clean Ir(111) surface, band of the bend of IrH bonded to 9 Ir (2 modes per cell) at the reacting site after the step OH* → O* + H* (earlier: OH is adsorbed alone), 1.0 nm² supercell | rev-vdW-DF2 (remark: not checked against measurements; the product may have lower forms) | infrared intensity (per cell, field normal to the surface): 0.0 km/mol
amorphous InZnO_x (In/Zn = 2/1), In atom (neighbours O at 2.01, 2.06 and 2.08 Å; nearest metal In at 2.99 Å; 2.94 Å from the defect) with the most spin in its sphere at an O vacancy holding one H (charge 0; as H on metal; the missing O was bonded to 3 In; nearest metals In at 2.1 Å, In at 2.2 Å, In at 2.8 Å, In at 2.9 Å and In at 3.5 Å) | DFT (r2SCAN) (remark: a learned potential made the glass; the structure isn't a minimum in HSE06; this form is never the stable one in HSE06) | net s spin on the atom (in its PAW sphere): 0.059 electrons | net p spin on the atom (in its PAW sphere): 0.069 electrons | net d spin on the atom (in its PAW sphere): 0.010 electrons
hydroxyl-terminated wurtzite ZnO(0001) with bridging OH at a surface density of 5.6 nm⁻², surface O atom (bonded to 3 Zn, and to In of the adsorbate; level with the adsorbate-free surface's top heavy atom) beside the adsorbed product of the step O-H* + InCp → O-In* + CpH, surface concentration Γ = 0.92 nm⁻² | r²SCAN ΔSCF on r²SCAN+rVV10 geometries (remark: its lab check passed, but had no case like this; the slab has an unscreened polarization field; the slab's own field lowers the top's lines by roughly 0.2 eV against the substrate's; the product may have lower forms) | core-level O 1s binding energy (from the vacuum level of the adsorbate-free surface, calibrated to one measured line): 532.40 eV | core-level O 1s binding-energy shift (relative to the substrate's own line): -0.87 eV | initial-state part of the O 1s shift (relative to the substrate's own line): -0.50 eV
gas-phase dissociative electron attachment e⁻ + Pt(OH)(Me-amd) → Pt(Me-amd)⁻ (rearranged) + OH, Me-amd: N,N'-dimethylacetamidinato | B2GP-PLYP-D3(BJ)//ωB97X-D3(BJ) (remark: not checked against measurements) | thermochemical threshold energy at 0 K: 2.25 eV
amorphous InGaO_x (In/Ga = 1/1), O atom (bonded to 3 In and 1 Ga; 3.58 Å from the defect) at interstitial H (charge -1; as H on metal; nearest metals Ga at 1.5 Å, In at 2.0 Å, In at 2.8 Å, Ga at 3.1 Å and In at 3.5 Å) | HSE06 on r²SCAN geometries (remark: such values missed their lab check; a learned potential made the glass; usually not the lowest form at this charge) | quadrupole coupling C_Q of ¹⁷O: 1.90 MHz
gas-phase ligand exchange ScCp2Cl + Al(CH3)3 → Sc(CH3)CpCl + Al(CH3)2Cp | PW6B95-D3(BJ)//ωB97X-D3(BJ) (remark: not checked against measurements) | reaction enthalpy at 298 K: 143.9 kJ/mol
OH/H-terminated Si(100)-(2×1) (one of each per dimer, all OH on the same side of the row) after replacement of 0.8 OH per nm² by F, recoil ejection of SiF from the surface, 8.701 eV of recoil energy imparted along the outward normal to the entire SiF moiety, attached via 3 Si–Si bonds with its Si lying 2.11 Å beneath the topmost atom, 1.18 nm² simulation cell, 0 K, single run | r²SCAN molecular dynamics | kinetic energy of the SiF along the normal (at 8.8 fs): 7.72 eV | kinetic energy of the SiF along the normal (at 19.3 fs): 5.45 eV | kinetic energy of the SiF along the normal (at 29.8 fs): 3.73 eV | kinetic energy of the SiF along the normal (at 44.8 fs): 2.64 eV | kinetic energy of the SiF along the normal (at 59.8 fs): 2.08 eV | kinetic energy of the SiF along the normal (at 79.3 fs): 1.46 eV
amorphous In-Ga-Zn-O (In:Ga:Zn = 3:1:1), In atom (bonded to 5 O; 2.74 Å from the defect) at interstitial H (charge +1; as a hydroxyl; nearest metals In at 2.5 Å, Ga at 2.6 Å, Zn at 2.6 Å, In at 2.6 Å and In at 2.7 Å) | LAK on r²SCAN geometries (remark: such values missed their lab check, which had only other elements; a learned potential made the glass) | quadrupole coupling C_Q of ¹¹⁵In: 128 MHz
interstitial oxygen near the interfaces of a HfO2/SiO2 bilayer dielectric on Si(110), 7.1 Å into the Si from interface 1, the upper (110) face of Si against SiO2, bonded to 2 Si at charge 0, Fermi level at the VBM of Si, against O2 molecules | hybrid DFT (HSE06) (remark: one site in one model; not checked against measurements) | formation energy (charge 0): -2.70 eV
gaseous GeH3(NHMe), name: (methylamino)germane | binary-encounter-Bethe (BEB) theory on G0W0 levels//ωB97X-D3(BJ) (remark: not checked against measurements) | electron energy at the peak of the ionization cross section: 68 eV
amorphous InGaO_x (In/Ga = 1/5), H atom (of a hydroxyl; nearest O at 0.989 and 1.79 Å; its O has Ga at 1.86 Å (which has 4 O), In at 2.32 Å (4 O)) at interstitial H (charge -1; as a hydroxyl; nearest metals Ga at 2.4 Å, In at 2.6 Å, Ga at 2.7 Å, Ga at 2.9 Å and Ga at 2.9 Å) | LAK on r²SCAN geometries (remark: such values missed their lab check, which had only other elements; a learned potential made the glass; metals trap two of the electrons, and in HSE06 such forms are almost never as stable as charge +1) | quadrupole coupling C_Q of ²H: 0.219 MHz | field-gradient asymmetry η: 0.13
sapphire (Al2O3), Zn_Al-Zn_Al complex, ground-state configuration in each charge state | DFT (r2SCAN) (remark: the spin is unsure; the supercell may bias an open shell's anisotropy; not checked against measurements) | lowest principal value of the elastic dipole (positive if it expands the crystal) (charge +1, Fermi level at the valence band top): 9.3 eV | middle principal value of the elastic dipole (positive if it expands the crystal) (charge +1, Fermi level at the valence band top): 11.5 eV | highest principal value of the elastic dipole (positive if it expands the crystal) (charge +1, Fermi level at the valence band top): 17.7 eV
S_Ti defect 5.1 Å beneath the Si/Ti-terminated (0001) surface of Ti5Si3, relaxed S position: off-site | rev-vdW-DF2 (remark: this method missed its lab check on pure metals) | substitution energy (S taken from gaseous H2S minus H2, Ti returned to solid Ti): 0.12 eV
intermediate species in Zr–O bond rupture via H3PO4 attack on Zr(OH)3-OZr(OH)3 (a molecular model of ZrO2) in aqueous medium, 6 further explicit waters, etchant at 1 mol/L, a path on which the metal first binds the new group; at this point: with the bond whole and a new group other than water on the metal | B3LYP-D4/C-PCM | Zr-O distance (bond to the leaving group): 2.172 Å
rutile SnO2, N_O-Zn_Sn complex, charge -2, spin 1/2, about C2v symmetry, nucleus: O with 2 Sn at 1.98 to 2.00 Å and 1 Zn at 2.14 Å, 2.95 Å from the atom with the most spin, mean of 4 alike | r²SCAN on HSE06 geometries | net spin on the atom (in its Voronoi cell): 0.007 electrons
the gas-phase dissociative electron attachment e⁻ + MgCp(NEt2) → Mg(NEt2) + Cp⁻ | B2GP-PLYP-D3(BJ)//ωB97X-D3(BJ) (remark: not checked against measurements) | thermochemical threshold energy at 0 K: 1.81 eV
reaction of gaseous Pt(CH3)2(cod) with SiH2I2 to give Pt(CH3)(cod)I and SiH2ICH3, cod: 1,5-cyclooctadiene | PBE0-D3(BJ)//ωB97X-D3(BJ) (remark: not checked against measurements; part of the path wasn't followed, so the barrier may be higher) | transition-state enthalpy at 298 K (relative to the separated reactants, singlet path, step 2 of 2): 69.5 kJ/mol
wurtzite CdS (P63mc) with Ga on 2.78% of the Cd sites (5.5×10²⁰ cm⁻³), periodic array of neutral dopants, at the undoped r2SCAN+rVV10 lattice, no spin-orbit coupling | DFT (r2SCAN) (remark: not checked against measurements) | Fermi level above the conduction band edge (undoped host with as many electrons in rigid bands): 0.946 eV | density of states at the Fermi level (undoped host with as many electrons in rigid bands): 1.3e+21 per eV per cm³
reaction between adsorbed cyclopentadienyl and an adsorbed oxygen atom on copper (111) giving cyclo[CCHCHCHCH] and OH (both adsorbed) | harmonic transition-state theory on rev-vdW-DF2 (remark: this method missed its lab check on barriers) | log10 of the forward rate constant in s⁻¹ (200 °C, per site at unit coverages): 2.2 | log10 of the forward rate constant in s⁻¹ (300 °C, per site at unit coverages): 4.1 | log10 of the forward rate constant in s⁻¹ (400 °C, per site at unit coverages): 5.4 | log10 of the backward rate constant in s⁻¹ (300 °C, per site at unit coverages): 9.0
single Si atom on a freestanding 1H-WS2 monolayer with one S vacancy in the top surface, from-above landing site | rev-vdW-DF2 on r²SCAN+rVV10 geometries | net spin moment: 2 μB
formation of cyclo[C(CH2)CHCHCHCH]* and O* from cyclo[C(CH2O)CHCHCHCH]* on the Rh(100) facet | optB88-vdW//rev-vdW-DF2 (remark: not checked against measurements) | reaction energy (each species adsorbed separately): -0.32 eV
a single Ag adatom on bare CoSi2(111), ending in a Si-Co-Si trilayer | r²SCAN+rVV10 (remark: this method missed its lab check on metal adatoms) | adsorption energy from the free atom (negative if bound): -3.436 eV
m-ZrO2, Mg_Zr-Si_Zr complex, charge -1, spin 1/2, about C1 symmetry, nucleus: O with 3 Zr at 2.09 to 2.17 Å, 2.71 Å from the atom with the most spin | r²SCAN on HSE06 geometries (remark: this charge is never the stable one) | quadrupole coupling eQVzz/h of ¹⁷O: 1.08 MHz | net spin on the atom (in its Voronoi cell): 0.046 electrons
SiCl4 on TaSi2(10-12) with Si termination and an Cl precoverage of 7.9 per nm², 1.53 nm² surface supercell | rev-vdW-DF2 (remark: this method missed its lab check on clean surfaces; the surface itself rearranges; the layer rearranges into a lower form than its reference; may include a further rebuilding of the surface) | adsorption energy (negative if bound): -0.36 eV | change in adsorption energy from the clean surface (positive if weaker): 0.05 eV